DFT results

InGa2AlS6 (#15) was studied in r2SCAN+SOC, where its calculated band gap equals 1.7 eV.
Within DFT-HSE06, a film, in (0001) orientation, of Ba2NiF6 (about 9 Å thick (on the ordered crystal's own axes)) is found to have a calculated band gap of 5.9 eV.
CoCu2Al(11-20) (#160) (5.2 Å film) was studied in PBEsol+DMFT, where its calculated band gap equals 0.0 eV.
MgY5Sc4 (#123) was studied in HSEsol, where its calculated band gap equals 0.0 eV.
Within HSEsol, TiNiAl5 (#123) is found to have a calculated band gap of 0.0 eV.
The (110) surface of FeCo5Ga4 (P4/mmm) (6.0 Å film) was studied in DFT-PBEsol, where its calculated band gap equals 0.0 eV.
A film, in (001) orientation, of EuVO4 (europium orthovanadate) (about 11 Å thick, with Se for the outermost O) was studied in DFT-HSE06 (remark: doubtful: the run may have ended in a false, metastable or unconverged electronic or spin state), where its calculated band gap equals 0.0 eV.
The (100) surface of SrCo2Ga2 (I4/mmm) (4.1 Å film) was studied in DFT-HSE06, where its calculated band gap equals 0.0 eV.
Cd4HgSeTe4 (I-4) was studied in DFT-PBEsol, where its calculated band gap equals 0.3 eV.
Within DFT-HSE06, the (100) surface of Pt2Pd2Sn (C2/m) (9.4 Å film) is found to have a calculated band gap of 0.0 eV.
Within DFT-HSE06, Ca4Ag16Bi3Sb (P-43m) is found to have a calculated band gap of 0.0 eV.
Within HSE06+D3(BJ), ZrTa2MoS8 (#25) is found to have a calculated band gap of 0.0 eV.
Within HISS, a film, in (0001) orientation, of V2Ru (about 13 Å thick ({111} on the underlying cubic axes), with Cr for the outermost V) is found to have a calculated band gap of 0.0 eV.
ScFeSi(100) (#139) (7.7 Å film) was studied in DFT-PBEsol, where its calculated band gap equals 0.0 eV.
Within DFT-HSE06, a film, in (110) orientation, of MnFe2Ge (about 8 Å thick, with Ru for the outermost Fe) is found to have a calculated band gap of 0.0 eV.
Within HSE12s, FePd2Ni5(100) (#139) (5.5 Å film) is found to have a calculated band gap of 0.0 eV.